Computed values

Ca6Sn2O in P-3m1, (10-11) surface, 12.3 Å film by HISS => E<sub>vac</sub> − E<sub>F</sub> 3.10 eV